Calculated properties

We ran HSE06 on a phosphorus-on-zinc substitution (P_Zn) in ordered Mg0.125Zn0.875Se (F-43m, cubic) (ordered alloy, 24g site, 4 Se neighbours at a mean 2.46 Å) and found that its maximum stable charge state, q_max is 3 e and its lowest stable charge state is -1 e.
When an ordered monolayer of the phosphonic acid C11H26NO3P (R-PO(OH)2 → RPO3H* + H*, R = 11-aminoundecyl, H* on a surface anion) on unfunctionalized AlN(10-10) (packing density 3.24 molecules/nm², 1 per supercell) is calculated with rev-vdW-DF2 (remark: protons moved, so the layer isn't quite the equation's product), the number of tail bonds in the gauche conformation is 0 per cell, the mean count of surface attachment bonds is 2 per molecule and the avg. bond length, adsorbate O to substrate Al is 1.76 Å.
We ran r²SCAN on diamond (Fd-3m) with Sb on 0.781% of the C sites (1.4×10²¹ cm⁻³) (periodic array of neutral dopants, at the undoped r2SCAN lattice, no spin-orbit coupling) (remark: not checked against measurements) and found that its Fermi level position above the CBM is 0.260 eV.
When the aqueous conversion of [Sr(C2HO4)(H2O)6]⁺ (dodecahedral, singlet, ligand bound by 2 carboxyl O, protonated at carboxyl O) to [Sr(C2HO4)(H2O)7]⁺ (dodecahedral, singlet, ligand bound by 1 carboxyl O, protonated at carboxyl O) (balanced by liquid water; ligand, in any protonation state: oxalate) is calculated with PBE0-D3(BJ)/SMD//B3LYP-D4 with no outer waters (remark: not checked against measurements), the standard Gibbs free energy change at 25 °C is 15.2 kJ/mol.
When the arsenic-nitrogen pair (As_Ge–N_O) in rutile GeO2 (charge +1, spin 1/2, about Cs symmetry, nucleus: As with 5 O at 1.81 to 1.86 Å and 1 N at 1.88 Å, part of the defect, 1.88 Å from the atom with the most spin) is calculated with DD-PBE0 on HSE06 geometries, the quadrupole coupling constant e²qQ/h of ⁷⁵As is -65.1 MHz and the Voronoi spin population of the atom is -0.008 electrons.
When gaseous MoCpH(CO) (name: carbonyl(cyclopentadienyl)hydridomolybdenum) is calculated with binary-encounter-Bethe (BEB) theory on G0W0 levels//ωB97X-D3(BJ) (remark: not checked against measurements), the σ_ion (total, electron impact, 50 eV) is 21.9 Å², the σ_ion (total, electron impact, 70 eV) is 22.9 Å², the σ_ion (total, electron impact, 100 eV) is 22.1 Å², the σ_ion (total, electron impact, 200 eV) is 17.5 Å², the σ_ion (total, electron impact, 500 eV) is 10.2 Å² and the σ_ion (total, electron impact, 1000 eV) is 6.21 Å².
We ran LDA on vacancy-compensated Tb-doped Pca2₁ ZrO2, Tb on 6.25% of cation sites and vacancies on 1.56% of O sites (cell relaxed to zero stress, single Zr30Tb2O63 SQS, all units switched together through Pbcm, oxygen penetrating the cation planes) (remark: the same calculation in r2SCAN+rVV10 missed its lab check; real films switch at far lower fields) and found that its intrinsic coercive field for forward switching, from the steepest slope of the energy path is 16.3 MV/cm and its ideal coercive field from the steepest point of the switching energy profile, backward is 14.8 MV/cm.
When Tl-doped GaAs (F-43m, 3.4×10²⁰ cm⁻³, 1.56% of Ga sites substituted) (periodic charge-neutral doping, pristine r2SCAN lattice constants, SOC not included) is calculated with r²SCAN (remark: not checked against measurements), the valence-band shift ΔE_v relative to the undoped crystal, aligned at the host cores is 0.018 eV, the band-unfolding weight of the VBM state is 98 %, the thallium character of the valence band edge is 0.9 %, the dopant-induced CB edge shift (host-core reference) is -0.004 eV, the spectral weight P_Km(k) of the conduction band edge state is 100 % and the thallium character of the conduction band edge is 0.9 %.
When the recoil ejection of H from the surface of Si(111) with H beyond one per top Si atom, the excess being 6.9 per nm² (single trajectory, topmost H bonded to 1 surface Si atom and given 4.243 eV of kinetic energy along the outward normal, 1.15 nm² supercell, T = 0 K) is calculated with r2SCAN molecular dynamics, the sphere-integrated magnetic moment on the H after 1.94 fs is 0.00 Bohr magnetons, the sphere-integrated magnetic moment on the H after 4.16 fs is 0.00 Bohr magnetons, the sphere-integrated magnetic moment on the H after 7.02 fs is 0.20 Bohr magnetons, the sphere-integrated magnetic moment on the H after 11.61 fs is 0.32 Bohr magnetons and the sphere-integrated magnetic moment on the H after 20.76 fs is 0.36 Bohr magnetons.
We ran r²SCAN on the 24 In atoms in amorphous In-Ga-Zn oxide (In:Ga:Zn = 2:3:1) (defect-free, quenched sample 3) (remark: not checked against measurements; a learned potential made the glass) and found that its standard deviation of per-atom In 1s binding-energy shifts in the initial-state approximation is 0.31 eV, its minimum initial-state In 1s binding energy shift relative to the mean is -0.53 eV and its initial-state E_B,max − ⟨E_B⟩ for the In 1s level of these atoms is 0.67 eV.
We ran PBEsol (partly with r2SCAN force constants) + T-matrix and Boltzmann transport on a ruthenium-on-aluminum substitution (Ru_Al) in zinc-blende AlP (1E20 defects/cc, defect charge +1, free-carrier scattering off) (remark: the same calculation in r2SCAN missed its lab check on dopants that give free carriers; the defect's scattering is probably a little low) and found that its phonon thermal conductivity degradation (T = 300 K) is 50 % and its added lattice thermal resistivity Δ(1/κ_L) at 300 K is 12 m K/kW.
When Rh on Zn's site in wurtzite ZnO (P63mc) (neutral, 3 unpaired electrons, 1e20 defects/cm³) is calculated with HSE06 (partly with r2SCAN force constants) + T-matrix and Boltzmann transport (remark: the same calculation in r2SCAN missed its lab check; leaves out scattering by the defect's spin or reorientation), the mean phonon-defect scattering rate τ⁻¹ at 1.5 THz from the force-constant perturbation V_K alone is 1.8 ns⁻¹, the mean phonon-defect scattering rate τ⁻¹ at 2 THz from the force-constant perturbation V_K alone is 12 ns⁻¹, the mean phonon-defect scattering rate τ⁻¹ at 3 THz from the force-constant perturbation V_K alone is 40 ns⁻¹ and the mean phonon-defect scattering rate τ⁻¹ at 4 THz from the force-constant perturbation V_K alone is 31 ns⁻¹.
We ran HSE06 on amorphous InGaZnO4 containing an O_i defect (where the defect of charge 0 is a peroxide species, first O coordinated to Ga at 1.88 Å and Zn at 2.07 Å, second to Zn at 2.00 and 2.22 Å) (remark: a learned potential made the glass; not checked against measurements, and a related check on crystals missed; a single hole may be bound too weakly; one site in one model; includes a lasting rearrangement of the glass; a lower form of another sort isn't counted) and found that its effective two-electron correlation energy (U_eff) is -0.63 eV.
When the reaction Cu(hfac)(cod)* → Cu(hfac)* + cod* on Al-terminated θ-CuAl2(001) precovered with 3.8 C2H5 per nm² (1.83 nm² cell, cod: 1,5-cyclooctadiene, hfac: hexafluoroacetylacetonate) is calculated with harmonic transition-state theory on optB88-vdW//rev-vdW-DF2 (remark: the same calculation in rev-vdW-DF2 missed its lab check on clean surfaces' barriers; the surface itself rearranges; the layer rearranges into a higher form than its reference, and a lower one may exist; may be too fast, as any rise to the separated fragments isn't counted; further bonds break past the saddle), the log10 of the probability of reaction per impinging gas molecule at 300 °C, provided the layer does not block it is 0.0.
When one impact of a neutral 25 eV Ar atom on HfO2(-111) (monoclinic, fluorinated, 18.3 F/nm²) (incident at 75° from the normal, on a line that passes 0.66 Å from F 1.8 Å above the top and 1.29 Å from F 1.0 Å above the top, slab at 0 K, at the moment of the greatest force on the projectile) is calculated with PBEsol on r2SCAN geometries (remark: not checked against measurements; one trajectory, not a mean), the potential energy relative to the slab at rest and the projectile at infinity is 4.93 eV.
We ran r²SCAN on an O atom (bonded to 1 In and 2 Ga; 3.17 Å from the defect) at interstitial H (charge -1; as a hydroxyl; nearest metals Zn at 2.2 Å, Ga at 2.2 Å, In at 2.7 Å, Zn at 2.8 Å and Ga at 3.1 Å) in amorphous multicomponent oxide with In, Ga and Zn cations in a mole ratio of 1:2:1 (remark: not checked against measurements; a learned potential made the glass; metals trap two of the electrons, and in HSE06 such forms are almost never as stable as charge +1; without the cell's charged background, about 0.2 eV higher per unit of positive charge; with the core hole its sign may differ) and found that its initial-state O 1s core-level binding energy shift relative to the O average in the defect-free film is -0.51 eV and its O 1s binding energy shift without final-state effects, relative to the same atom in the absence of the defect is 0.01 eV.
We ran binary-encounter-Bethe (BEB) theory on G0W0 levels//ωB97X-D3(BJ) on gaseous MgH(iPr) (name: hydrido(isopropyl)magnesium) (remark: not checked against measurements) and found that its k_iz (Maxwellian, T_e = 2 eV) is 6e-16 m³/s, its k_iz (Maxwellian, T_e = 3 eV) is 4.1e-15 m³/s, its k_iz (Maxwellian, T_e = 5 eV) is 2.3e-14 m³/s and its k_iz (Maxwellian, T_e = 10 eV) is 1.1e-13 m³/s.
When layered hexagonal (held flat) GaN with Sr on 8.33% of the cation sites and Si on 8.33% of the cation sites (stress-free, one quasi-random Ga40Sr4Si4N48 cell) is calculated with r2SCAN+rVV10, the V per cation is 23.02 Å3 and the c/a axial ratio is 1.371.
We ran r2SCAN on HSE06 geometries on a vacancy of Y next to interstitial H in cubic Y2O3 (Ia-3) (charge -1, spin 1/2, on the Y site with 6 O at a mean 2.28 Å, about C1 symmetry, nucleus: Y with 6 O at 2.12 to 2.39 Å, 2.39 Å from the atom with the most spin) (remark: this charge is never the stable one) and found that its Voronoi spin population of the atom is -0.008 electrons.
We ran rev-vdW-DF2 on the band of the antisymmetric C-H stretch of CH3 bonded to Pt (6 modes per cell) at the reacting site after the step Pt(MeCp)Me3 → C9H15Pt* + H* (Pt(MeCp)Me3 dissociates at a C-H bond of the ring's methyl) on Ru(0001) with hcp-site O at one-quarter-monolayer coverage in a (2×2) arrangement (simulation cell of 1.0 nm²) (remark: the product may have lower forms) and found that its average length of the stretching bonds is 1.101 Å.
When ZrN (Fm-3m) (in tension along [111], other stresses relaxed) is calculated with r²SCAN, the tensile Cauchy stress σ at a strain of 1% is 3.28 GPa, the tensile Cauchy stress σ at a strain of 2.5% is 8.22 GPa, the tensile Cauchy stress σ at a strain of 5% is 16.3 GPa, the tensile Cauchy stress σ at a strain of 7.5% is 24.4 GPa, the tensile Cauchy stress σ at a strain of 10% is 32.4 GPa and the tensile Cauchy stress σ at a strain of 12.5% is 40.1 GPa.
When HF attack on a SiH(GeH3)F-GeH3 cluster representing SiGe with Si–Ge bond rupture in aqueous medium (3 added explicit waters, c(etchant) = 1 mol/L, along the associative path) is calculated with PBE0-D3(BJ)/SMD//B3LYP-D4 (remark: this method missed its lab check), the Gibbs free energy of the first intermediate (adduct) relative to the separated reactants at 25 °C is 33.3 kJ/mol.
We ran rev-vdW-DF2 on a single Sn_ad on clean W2N(001) (β-Mo2N type, tetragonal) (remark: the same calculation in r2SCAN+rVV10 missed its lab check on metal adatoms; the surface is metastable, as it has a lower form) and found that its adsorption energy relative to the free atom (negative = bound) is -4.650 eV.
When a carbon-on-fluorine substitution (C_F) in fluorite CaF2 is calculated with r²SCAN (remark: this charge state isn't settled), the distance between C and its nearest neighbor F in the +5 charge state is 1.32 Å, the off-center displacement of C (charge state +5) is 1.89 Å, the distance between C and its nearest neighbor F in the +3 charge state is 1.44 Å, the off-center displacement of C (charge state +3) is 0.42 Å, the distance between C and its nearest neighbor F in the +2 charge state is 1.46 Å and the off-center displacement of C (charge state +2) is 0.35 Å.
We ran r2SCAN+rVV10//rev-vdW-DF2 on the HfSi(210) surface reaction SiHBr2* → SiHBr* + Br* (Si-terminated slab, cell edges b < c < a) (remark: not checked against measurements) and found that its reaction energy with each species adsorbed separately is -0.29 eV.
We ran rev-vdW-DF2 on the band of the O-H stretch of OH bonded to Si (one mode per cell) at the reacting site after the step O-H* + HfCl4 → O-HfCl3* + HCl on β-Si3N4(0001) with 6.0 OH and 6.0 NH per nm² (1.5 nm² cell) (remark: not checked against measurements; the product may have lower forms) and found that its IR intensity per cell with the field normal to the surface is 35 km/mol.
When a Zn atom (bonded to 3 O; to 4 O without the defect; 1.76 Å from the defect) at an O vacancy (charge 0; the missing O was bonded to 3 In and 1 Zn; nearest metals In at 1.7 Å, Zn at 1.8 Å, In at 2.1 Å, In at 2.6 Å and Zn at 3.5 Å) in amorphous multicomponent oxide with In, Ga and Zn cations in a mole ratio of 2:1:2 is calculated with r²SCAN (remark: not checked against measurements; a learned potential made the glass; with the core hole its sign may differ), the initial-state Zn 1s core-level binding energy shift relative to the Zn average in the defect-free film is 0.97 eV and the Zn 1s binding energy shift without final-state effects, relative to the same atom in the absence of the defect is 0.80 eV.
When gaseous Cu(nacnac)(CNMe) (name: (N,N'-dimethyl-2,4-pentanediiminato)(methyl isocyanide)copper) is calculated with G0W0@ωB97X-D3(BJ)//ωB97X-D3(BJ) (remark: not checked against measurements), the binding energy of the occupied level numbered 19 from the HOMO, degenerate sets counted once is 14.2 eV, the binding energy of the occupied level numbered 20 from the HOMO, degenerate sets counted once is 14.7 eV, the binding energy of the occupied level numbered 21 from the HOMO, degenerate sets counted once is 15.2 eV, the binding energy of the occupied level numbered 22 from the HOMO, degenerate sets counted once is 15.5 eV, the binding energy of the occupied level numbered 23 from the HOMO, degenerate sets counted once is 16.3 eV and the binding energy of the occupied level numbered 24 from the HOMO, degenerate sets counted once is 16.7 eV.
When a surface Al atom (bonded to 5 O; 2.4 Å below the adsorbate-free surface's top heavy atom) beside reacted acetylacetone (enol) (split into C5H7O2 (on Al) and H (on O)) on bare a-Al2O3 (adsorbed at a surface density of 0.90 × 10¹⁴ per cm²) is calculated with r2SCAN ΔSCF on r2SCAN+rVV10 geometries (remark: one small patch, and a learned potential made the glass; other products may be lower), the Al 2p3/2 CLS relative to the substrate component is 0.04 eV, the initial-state component of the Al 2p3/2 binding energy shift with respect to the substrate line is -0.04 eV and the final-state contribution to the Al 2p3/2 core-level shift relative to the substrate peak is 0.08 eV.
When the reaction SiH2Br2(g) → SiH2Br* + Br* (dissociative adsorption) at the two atoms of one dimer (bare Ge and bare Ge) on otherwise hydrogen-terminated Ge(001) 2x1 surface (surface supercell of 2.56 nm²) is calculated with r2SCAN+rVV10, the zero-point energy correction to the activation energy from the adsorbed state is -0.01 eV, the ΔE_ZPE of the TS with respect to the separated reactants is 0.00 eV, the change in the pre-reaction adsorption energy on including ZPE is 0.01 eV and the zero-point vibrational contribution to the energy of reaction, with the separated reactants as the zero of energy and the product as the final state is 0.01 eV.
We ran CCSD(T)//ωB97X-D3(BJ) on the formation of the ReCl4⁺/Cl⁻ ion pair in electron collisions with free ReCl5 molecules (remark: not checked against measurements) and found that its thermodynamic threshold (T = 0 K) is 7.37 eV.
When the band of the O-H stretch of weakly hydrogen-bonded OH bonded to two Zr (2 modes per cell) at the reacting site after the step O-H* + HfCl4 → O-HfCl3* + HCl on hydroxylated m-ZrO2(001) with 7.5 bridging OH/nm² (simulation cell of 1.1 nm²) is calculated with PBEsol (remark: the product may have lower forms), the average length of the stretching bonds is 0.978 Å.